Simulation summary

Task: estimate the SG4 result for the Nb-Ru compound Nb5Ru (Cmmm, No. 65).
Answer: density of states within about 0.2 eV of the Fermi level 0.739 states/eV per atom

Q: What does PET-MAD-S 1.6 (machine-learned potential) give for aluminum tin selenide (Al2SnSe) (I-42d, No. 122)?
A: The volume is 26.7 Å³/atom.